Task: estimate the PBEsol result for Y₃Cu₉ZnGa₅ in C2/m (near configuration).
Answer: DOS within ~0.4 eV of EF 0.482 states/eV per atom and pair interaction energy (negative = attractive) 0.035 eV

Task: estimate the r2SCAN result for a neutral Pt-on-Ni antisite (site 3 of 3) in Fe2Pt3Ni3 in Pmmm (32-atom cell).
Answer: DOS within ~0.4 eV of EF 0.626 states/eV per atom, DOS spin polarization near EF -56.62 %, total spin magnetic moment of the cell 41.23 Bohr magnetons and largest atomic spin magnetic moment 3.435 Bohr magnetons

Q: What does HISS give for a Ca atom occupying a La lattice site (CaLa) in La₂CuAl₆Si₄ in R3̄m (substituted fraction x = 1/8)?
A: The DOS within ~0.4 eV of EF is 0.206 states/eV per atom.

Q: What does r²SCAN+rVV10 give for Ba₃Fe₂SnO₉ in P4/mmm?
A: The DOS within ~0.4 eV of EF is 0.123 states/eV per atom, the DOS spin polarization near EF is 50.43 % and the largest atomic spin magnetic moment is 3.394 Bohr magnetons.